Calculated properties

ZnC8O4F4·4H2O [P-1] was studied in r2SCAN+rVV10, where its electron density of states mass equals 5.7 m_e, its effective density of conduction states at 300 K equals 3.4e+20 per cm³, its distance to the next conduction band equals 1.42 eV, its hole mass equals 15 m_e, its hole density of states mass equals 11 m_e and its effective density of valence states at 300 K equals 9.4e+20 per cm³. C13H16FN5O2S2 [P-1] was studied in r2SCAN+rVV10, where its electron density of states mass equals 11 m_e, its effective density of conduction states at 300 K equals 9.7e+20 per cm³, its distance to the next conduction band equals 0.00 eV, its hole mass equals 24 m_e, its hole density of states mass equals 14 m_e and its effective density of valence states at 300 K equals 1.3e+21 per cm³.